Computed values

product complex of the gas-phase ligand exchange Ir(acac)(cod) + SiH3N(CH3)2 → Ir(N(CH3)2)(cod) + SiH3OC(CH3)(CHC(CH3)(O)), singlet; acac: acetylacetonate, cod: 1,5-cyclooctadiene
functional: ωB97X-D3(BJ)
Ir-H Mayer bond index for the longer of the additional bonds between the reactant fragments: 0.36
Hirshfeld partial charge summed over the first reactant's atoms: 0.02 e